Calculated properties

When Cu(CF2C(O)CHC(CF3)O)(cod) adsorbed on Al/Cu-terminated η2-CuAl(001) (axes b < c < a) (cod: 1,5-cyclooctadiene) is calculated with rev-vdW-DF2 (remark: this method missed its lab check), the ΔE$_{form}$, energy zero set by solid Cu and CH$_{4}$, H$_{2}$O, HF and H$_{2}$ gases is 14.73 eV.
When O-doped BP (F-43m, 6.7×10²⁰ cm⁻³, 1.56% of P sites substituted) (periodic array of neutral dopants, at the undoped r2SCAN lattice, site symmetry 3m, no spin-orbit coupling) is calculated with r²SCAN (remark: not checked against measurements), the magnetic moment per dopant atom is 1 μB, the local magnetic moment of O is 0.04 μB and the moment carried by the atoms neighbouring oxygen is 0.32 μB.
We ran r²SCAN molecular dynamics on one impact of a neutral 35 eV Ar atom on uncovered TiN(100) substrate (incident along the normal, on a line that passes 1.08 Å from N at the top and 1.12 Å from Ti 0.2 Å below the top, slab at 0 K, depths below the host's highest atom, negative above it) (remark: one trajectory, not a mean) and found that its projectile kinetic energy E$_{k}$ at time 30.2 fs is 6.18 eV, its projectile kinetic energy E$_{k}$ at time 50.6 fs is 0.58 eV, its projectile kinetic energy E$_{k}$ at time 104.2 fs is 2.74 eV, its projectile kinetic energy E$_{k}$ at time 135.1 fs is 4.05 eV, its projectile kinetic energy E$_{k}$ at time 149.7 fs is 4.21 eV and its projectile kinetic energy E$_{k}$ at time 178.3 fs is 4.26 eV.
We ran RPBE on r²SCAN+rVV10 geometries on the short-circuited TiN(111)/Pca2_1-Hf$_{0.5}$Zr$_{0.5}$O$_{2}$(001)/TiN(111) heterostructure with each electrode terminated by its Ti plane (8 cation planes thick, ordered alloy, rock-salt TiN strained to fit the film, abrupt single-domain model, polarization counted from cubic fluorite, with Al in place of the metal of the electrode's first plane at its top interface, polarized away from the top interface) (remark: not checked against measurements; the film became distorted at an interface) and found that its E$_{⊥}$ in the film (normal to the film plane, negative if opposing P) is -2.3 MV/cm.
When the band of the symmetric Rh-C stretch of C bonded to O and three Rh (mixed with the skeletal bend at Rh bonded to C and 9 Rh; motion of the slab's own bonds; one mode per cell) at the reacting site after the step CoCp(CO)2 → Co(C5H5)(CO)* + CO* on bare Rh(111) (1.0 nm² cell) is calculated with rev-vdW-DF2 (remark: not checked against measurements; the product may have lower forms), the infrared band strength per cell for out-of-plane polarisation is 0.0 km/mol.
We ran B3LYP-D4/C-PCM on the earliest transition state on the aqueous H$_{2}$O$_{2}$ oxidation path of the Ga-As bond of the GaAs cluster Ga(OH)$_{2}$(H$_{2}$O)-AsH$_{2}$ (3 further explicit waters, etchant at 1 mol/L, multistep oxidation; at this point: Ga-O forms, Ga-O breaks and 3 H transfers) and found that its distance between the central Ga and the leaving As is 2.428 Å, its magnitude of the imaginary vibrational frequency is 509 cm-1, its internuclear distance of the nascent Ga–O bond is 2.004 Å and its bond angle between the attacking and departing groups is 103 °.
When interstitial H (charge +1; 4.5 Å into the 4H-SiC from the interface at the Si face (0001) of 4H-SiC; nearest its centre are H at 0.0 Å, C at 1.1 Å and Si at 1.8 Å) in a stack of SiO$_{2}$ on the polar planes of SiC (4H polytype, model 3) is calculated with PBEsol on HSE06 geometries (remark: atoms' shifts narrowly missed their lab check; one small model of the interface), the initial-state C 1s binding energy shift due to the defect, for a single atom 3.1 Å from the defect centre is 0.49 eV, the initial-state C 1s binding energy shift due to the defect, for a single atom 3.2 Å from the defect centre is 0.38 eV, the initial-state Si 2p binding energy shift due to the defect, for a single atom 3.3 Å from the defect centre is 0.42 eV and the initial-state C 1s binding energy shift due to the defect, for a single atom 3.4 Å from the defect centre is 0.53 eV.
When the gas-phase ligand exchange WH2Br3 + AlH3 → WH3Br2 + AlH2Br is calculated with transition-state theory with Eckart tunneling on r²SCAN-D4//ωB97X-D3(BJ) (remark: not checked against measurements; in ωB97M-V at 300 °C it's limited by collisions, so only an upper bound; overstated, as the saddle lies below the reactants; the pair may be trapped as a complex; strong spin-orbit coupling is left out), the base-10 logarithm of the limiting high-pressure rate constant k$_{∞}$ in cm³ molecule⁻¹ s⁻¹ at 100 °C is -9.4, the base-10 logarithm of the limiting high-pressure rate constant k$_{∞}$ in cm³ molecule⁻¹ s⁻¹ at 200 °C is -9.3, the base-10 logarithm of the limiting high-pressure rate constant k$_{∞}$ in cm³ molecule⁻¹ s⁻¹ at 300 °C is -9.3 and the base-10 logarithm of the limiting high-pressure rate constant k$_{∞}$ in cm³ molecule⁻¹ s⁻¹ at 400 °C is -9.3.
We ran HSE06 on Ru on Si's site in 4H-SiC [P63mc] (4H polytype, charge +1, spin 1/2, on the hexagonal site of Si, about C1 symmetry, nucleus: C with 3 Si at 1.90 to 1.91 Å and 1 Ru at 1.95 Å, 1.95 Å from the atom with the most spin, mean of 3 alike) (remark: sensitive to the k-mesh) and found that its isotropic ¹³C hyperfine coupling constant is -10.8 MHz, its dipolar ¹³C hyperfine coupling constant T (A∥ = a$_{iso}$ + 2T) is 3.80 MHz, its spin-up minus spin-down electron count in the atom's Voronoi cell is 0.018 electrons, its local s-channel spin population (PAW-sphere projection) is -0.001 electrons and its N$_{p}$↑ − N$_{p}$↓ in the atom's PAW sphere is 0.003 electrons.
When a Ga atom (bonded to 5 O; 3.41 Å from the defect) at an O vacancy (charge 0; the missing O was bonded to 1 In and 2 Ga; nearest metals Ga at 1.8 Å, In at 1.8 Å, Ga at 2.6 Å, Ga at 3.3 Å and Ga at 3.3 Å) in a-In–Ga–Zn–O with cation ratio In:Ga:Zn = 1:4:1 is calculated with r²SCAN (remark: such values missed their lab check; a learned potential made the glass; the sign means little, as η is near 1), the C_Q(⁷¹Ga) is 18.0 MHz and the quadrupolar asymmetry is 0.91.
We ran r²SCAN+rVV10 on a loss peak (mostly the Si-H stretch of SiH2 bonded to two Si; the lower in wavenumber of 2 such) in the infrared difference spectrum (after less before, reacting groups only, field normal to the surface, 20 cm-1 line width) of the step H* + H* → H2(g) (with both atoms from the first of two neighbouring top atoms that aren't dimerised (SiH-H and GeH-H); each site atom also has an outer H) on H-terminated Si(001)-(2×1) (2.4 nm² cell) (remark: not checked against measurements; the product may have lower forms) and found that its IR band strength lost per cell, taken as that of one line with the same peak amplitude is 4.3 km/mol.
When an ordered monolayer of the silanetriol C11H24O3Si (O-H* + R-Si(OH)3 → O-Si(OH)2R* + H2O, R = undec-10-enyl) on β-Si$_{3}$N$_{4}$(0001) surface bearing 6.0 OH and 6.0 NH per square nanometer (2 molecules per nm², 1 per cell) is calculated with rev-vdW-DF2 (remark: not checked against measurements; the silanes aren't cross-linked; the uncoated surface has a lower, rebuilt form), the per-molecule reaction energy ΔE$_{r}$ (from the uncoated surface and gaseous reactant, ΔE$_{r}$ < 0 favorable) is -1.41 eV and the areal reaction energy ΔE/A (uncoated surface and gas as reference, ΔE < 0 favorable) is -2.8 eV/nm².